When intermetallic Pt5Ni4Cu (P4/mmm) is calculated with MACE-MPA-0 (machine-learned potential) (remark: without LO-TO splitting), the highest Γ-point phonon frequency is 229 cm-1. We ran GGA-PBEsol on intermetallic IrCo5Al6 (Cmmm) and found that its K_0 is 202 GPa. When intermetallic MnPd4Cu4 (I4/mmm) is calculated with GGA-PBEsol, the transverse elastic wave velocity in the polycrystal is 2.502 km s⁻¹ and the Θ_D (elastic) is 355.1 K. We ran r2SCAN+SOC on the (0001) surface of Nb3W (R-3m) (4.6 Å film) (remark: doubtful: it includes the strain energy of another functional's geometry) and found that its surface energy is 2.82 J m⁻². When the (11-20) Hg3ZnSe2Te2 surface (R3m) (4.4 Å film) is calculated with r2SCAN meta-GGA, the IP is 5.51 eV. When the (001) cubic ZrN surface (9.1 Å film) is calculated with r2SCAN meta-GGA, the surface energy is 1.64 J m⁻². When the (110) intermetallic TaW2Mo surface (Fm-3m) (4.5 Å film) is calculated with AM05, the near-Fermi-level density of states (DOS, window half-width ≈ 0.2 eV) is 0.926 states/eV per atom. When a neutral vacancy on the aluminum sublattice (2-fold site) in intermetallic CoAl5 (I4/mcm) (24-atom cell) is calculated with GGA-PBEsol, the near-Fermi-level density of states (DOS, window half-width ≈ 0.4 eV) is 0.440 states/eV per atom. We ran r2SCAN meta-GGA on a neutral Pt-on-Al antisite (5-fold site) in SrPtAl6 (P4/mmm) (32-atom cell) and found that its mean radial displacement of the defect's first coordination shell (positive outward) is -0.117 angstrom and its maximum atomic displacement in the host lattice is 0.133 angstrom. When intermetallic Sc3Pt2Ga3 (P-62m) is calculated with GGA-PBEsol, the volume is 17.8 Å^3/atom. We ran GGA-PBEsol on a neutral Nb vacancy in TiNb2Ge2 (P4/mbm) (30-atom cell) and found that its near-Fermi-level density of states (DOS, window half-width ≈ 0.4 eV) is 0.500 states/eV per atom. When Ti3PtSi4 (Pm) is calculated with r2SCAN meta-GGA, the lattice constant a is 4.918 angstrom, the b is 3.712 angstrom and the c-axis lattice parameter is 6.456 angstrom. We ran HSEsol on the lanthanum copper indium oxide LaCu2InO4 (P-3m1) and found that its calculated largest E_g near the Fermi energy is 1.576 eV and its calculated gap between the highest occupied and lowest unoccupied levels is 1.576 eV. When a two-dimensional (2D) nanosheet of niobium sulfide Nb3S4 (P-3m1) (2 layers) is calculated with r2SCAN+D3(BJ)-ATM+SOC, the work function Φ is 5.81 eV. When a thin (100)-oriented layer of rubidium copper fluoride RbCuF3 (about 12 Å thick, with H for the outermost F) is calculated with HSEsol, the magnetic moment per atom is 0.20 μB/atom. We ran GGA-PBEsol on a cadmium dopant on a molybdenum site in molybdenum phosphide MoP2 (Cmc2_1) (1 in 12) and found that its substitution energy E_sub is 4.41 eV. When a nickel dopant on a cobalt site in intermetallic IrRhCoCu (P3m1) (1 in 9) is calculated with BEEF-vdW, the near-Fermi-level density of states (DOS, window half-width ≈ 0.4 eV) is 0.983 states/eV per atom, the spin polarization ratio near the Fermi energy is -4.01 %, the net μ_spin per cell is 26.36 Bohr magnetons and the maximum local spin moment is 1.895 Bohr magnetons. We ran GGA-PBEsol on a neutral Fe vacancy in FePdNi (I4mm) (27-atom cell, from the pure elements) and found that its energy of formation is 1.90 eV. When the molybdenum vanadium selenide MoVSe4 (Pmma) is calculated with GGA-PBEsol, the near-Fermi-level density of states (DOS, window half-width ≈ 0.4 eV) is 0.595 states/eV per atom. We ran rev-vdW-DF2 on ordered InTe0.5Se0.5 (P6_3mc) and found that its heat of formation is -0.37 eV/atom. When AgHg2InSeS3 (Cm) is calculated with r2SCAN meta-GGA, the density is 6.338 g cm⁻³, the mean distance to the closest neighbouring atom is 2.525 angstrom, the lattice constant a is 8.452 angstrom, the b is 8.442 angstrom, the c-axis lattice parameter is 7.213 angstrom and the ∠(a, c) of the conventional cell is 125.6 deg. We ran r2SCAN meta-GGA on the (100) surface of Ca2Pd2Cu (Fdd2) (4.8 Å film) and found that its work function Φ is 3.23 eV. When the (010) intermetallic Ba2PtPd surface (P2_1/m) (6.9 Å film) is calculated with PET-OMat-S (machine-learned potential), the surface energy is 0.48 J m⁻². We ran r2SCAN+D3(BJ) on the (100) intermetallic Au4In surface (I4/m) (9.9 Å film) and found that its work function Φ is 4.66 eV.